First-principles data

DFT-r2SCAN run on orthorhombic Ba5O4Te in Cmmm finished: formation energy = -2.6 eV/atom
the study of adsorption in HSE06+D4 (starting from r²SCAN's structures) run on wurtz-stannite Ag2CdGeS4(010) slab finished: adsorption energy of CO by HSE06+D4 = -0.33 eV
DFT-r2SCAN run on triclinic CoSn3O7 in P-1 finished: largest atomic moment = 2.48 μB, magnetisation = 0.00 T, lead of parallel spins over the best other order = -6 meV per magnetic atom
r²SCAN+rVV10 run on monoclinic Ba3GaSe5 in C2/m finished: magnetic moment = 0.0 μB/atom
DFT-r2SCAN run on Pb5Hf4ZrO15 in R3c, (11-20) surface finished: surface energy = 1.3 J/m2
DFT-r2SCAN run on orthorhombic SrPb6Cu2S8 in C222 finished: binding energy of a hydrogen-like donor = 0.3 meV, orbital radius of a hydrogen-like donor = 258.8 Å, static permittivity that screens a point charge = 112.1
DFT-HSE06 run on CaCN2 in R-3m finished: calculated band gap = 4.8 eV
DFT-r2SCAN run on tetragonal BaSc31S32 in P4mm finished: magnetic moment = 0.0 μB/atom
r²SCAN+rVV10 run on Ba3O2Te in Immm finished: formation energy = -2.6 eV/atom
DFT-r2SCAN run on triclinic Sr4La5In5Ta2O24 in P-1 finished: magnetic moment = 0.0 μB/atom
DFT (LDA) run on hexagonal MoTe(21-30) slab in P6_3/m finished: surface energy = 0.0 J/m2
the study of a defect (r²SCAN+rVV10, against HSE06's band edges) run on hexagonal ordered WSe0.5S1.5 in P6_3/mmc, hydrogen interstitial defect finished: defect's formation energy in mid-gap, under the growth that favours it = 2.05 eV
DFT-r2SCAN run on rhombohedral Co3Al3Si in R-3m finished: largest atomic moment = 0.51 μB, magnetisation = 0.19 T, size of the spin polarisation at Fermi level = 20 %, lead of parallel spins over the best other order = 12 meV per magnetic atom
r²SCAN+U run on hexagonal CuRhO2 in P6_3/mmc finished: density = 7.02 g/cm³, energy above competing phases = -49 meV/atom
r²SCAN+rVV10 run on trigonal KInHfTeSe6 in P312 finished: volume = 31 Å³/atom
DFT-r2SCAN run on cubic NbPtIn in F-43m finished: formation energy = -0.6 eV/atom
DFT-r2SCAN run on tetragonal Ta5Zn in P4/mmm finished: bulk modulus = 191 GPa
DFT-r2SCAN run on Cu6IrO8 in P-1 finished: volume = 11 Å³/atom
DFT-r2SCAN run on V7Mn6Fe2 in I4/mmm, (105) surface finished: work function = 3.8 eV
DFT-HSE06 run on BaSrLaAlO5 in P4/nmm finished: magnetic moment = 0.0 μB/atom
DFT-r2SCAN run on CsThIr4Ge4 in P4/nmm, (001) surface finished: surface energy = 0.3 J/m2
r²SCANh run on triclinic PbLa3Mo6O24 in P1 finished: calculated band gap = 2.0 eV
DFT-r2SCAN run on cubic Mn4GaSe8 in F-43m finished: largest atomic moment = 3.78 μB, magnetisation = 0.61 T, size of the spin polarisation at Fermi level = 94 %, lead of parallel spins over the best other order = 37 meV per magnetic atom
DFT-r2SCAN run on tetragonal Zr4TiAgIn2 in I4/mcm finished: formation energy = -0.2 eV/atom
DFT-r2SCAN run on Hf3SnC2Sb in R3m finished: density = 10.08 g/cm³, energy above competing phases = 78 meV/atom, cohesive energy = 6.47 eV/atom, states at Fermi level = 0.33 per eV per atom
the study of a defect (r²SCAN+rVV10, against HSE06's band edges) run on AsSe2 in P21/c, interstitial H finished: defect's formation energy in mid-gap, under the growth that favours it = 1.21 eV
DFT-r2SCAN run on trigonal Zr11NbSn6 in P-31m finished: volume = 22 Å³/atom
DFT-r2SCAN run on monoclinic ordered K1.5Na1.5Be2ZnP3 in C2/m finished: volume = 20 Å³/atom
DFT-r2SCAN run on monoclinic Hf16Nb17Ge15 in Cm, neutral niobium vacancy finished: change of the net moment by a vacancy = 0.00 μB
DFT-r2SCAN run on Fe2TiSi in Fm-3m, (331) surface, no spin finished: surface energy = 3.3 J/m2
r²SCAN+rVV10 run on orthorhombic TiNF(001) slab in Pmmn finished: semilocal electron affinity = 5.66 eV, semilocal ionisation energy = 6.63 eV
DFT-r2SCAN run on orthorhombic HfSnS3 in Pnma finished: shear modulus = 17 GPa, Young's modulus = 40 GPa